{"compound": "trigonal CdHgSeTe", "space_group": "P3m1", "system": "-3% biaxial strain in the (0001) plane", "method": "PBE+SOC", "strain energy [meV atom⁻¹]": 13.38, "half-trace of the in-plane stress tensor (compression negative) [GPa]": -2.188}
{"compound": "RuCo3Si4", "space_group": "R3", "system": "+1% uniaxial strain along [1-100], other dimensions held", "method": "SevenNet-0 (machine-learned potential)", "strain energy [meV atom⁻¹]": 1.020, "uniaxial stress σ (positive in tension) [GPa]": 2.797}
{"compound": "GaAlN2", "space_group": "P3m1", "system": "-1.6% biaxial strain in the (0001) plane", "method": "DFT (r2SCAN)", "strain energy [meV atom⁻¹]": 8.916, "half-trace of the in-plane stress tensor (compression negative) [GPa]": -8.052}
{"compound": "cubic Ag3CuI4", "space_group": "P-43m", "system": "+0.8% biaxial strain in the (110) plane", "method": "PBE+D3(BJ)", "remark": "doubtful: it includes the strain energy of another functional's geometry", "strain energy [meV atom⁻¹]": 3.148}
{"compound": "orthorhombic NbWSi4", "space_group": "Amm2", "system": "+2.4% biaxial strain in the (010) plane, other dimensions held", "method": "PET-OMAD-S (machine-learned potential)", "strain energy [meV atom⁻¹]": 19.87, "half-trace of the in-plane stress tensor (compression negative) [GPa]": 8.956}
{"compound": "orthorhombic ZrSi2O6", "space_group": "C222", "system": "+2.4% biaxial strain in the (001) plane", "method": "DFT-PBE", "strain energy [meV atom⁻¹]": 5.824, "half-trace of the in-plane stress tensor (compression negative) [GPa]": 2.349}
{"compound": "monoclinic Ag2ZnC4N4S4", "space_group": "C2/c", "system": "-0.75% uniaxial strain along [100]", "method": "DFT-PBEsol", "strain energy [meV atom⁻¹]": 0.121, "uniaxial stress σ (positive in tension) [GPa]": -0.205}
{"compound": "orthorhombic Hf2CoNi3Si4", "space_group": "C222", "system": "-0.75% biaxial strain in the (100) plane", "method": "SevenNet-l3i5 (machine-learned potential)", "strain energy [meV atom⁻¹]": 1.327, "half-trace of the in-plane stress tensor (compression negative) [GPa]": -2.072}
{"compound": "orthorhombic CuBiSeCl2", "space_group": "Cmcm", "system": "+1.6% biaxial strain in the (001) plane", "method": "PET-MAD-S 1.6+D3(BJ) (machine-learned potential)", "strain energy [meV atom⁻¹]": 1.789, "half-trace of the in-plane stress tensor (compression negative) [GPa]": 0.794}
{"compound": "tetragonal InGaAl2N4", "space_group": "I-4", "system": "-2.4% uniaxial strain along [100]", "method": "r²SCAN+D3(BJ)-ATM", "strain energy [meV atom⁻¹]": 3.299, "uniaxial stress σ (positive in tension) [GPa]": -3.616}
{"compound": "monoclinic ZrO2", "system": "-1.5% biaxial strain in the (001) plane", "method": "rigid-ion Morse (force field)", "strain energy [meV atom⁻¹]": 8.973, "half-trace of the in-plane stress tensor (compression negative) [GPa]": -7.940}
{"compound": "monoclinic BiNbBr8", "space_group": "C2/m", "system": "-1.5% biaxial strain in the (001) plane", "method": "DFT (LDA)", "strain energy [meV atom⁻¹]": 2.208, "half-trace of the in-plane stress tensor (compression negative) [GPa]": -0.874}